Computed values

crystal; symmetry; system; theory; remark; result
monoclinic TaAu; #11; fixed VAu cell; r²SCAN; -; "mean distance to the nearest neighbour 2.741 Å; mean distance from the Ta site to its 12 nearest neighbours 2.811 Å"
orthorhombic Cr2Ir; #63; -; PET-OMat-S (machine-learned potential); without LO-TO splitting; highest zone-center phonon 266 cm⁻¹